First-principles data

NbP (space group P6_3/mmc, #194), initial structure: wurtzite by AM05 → total energy with respect to the I41md structure 535.1 meV atom⁻¹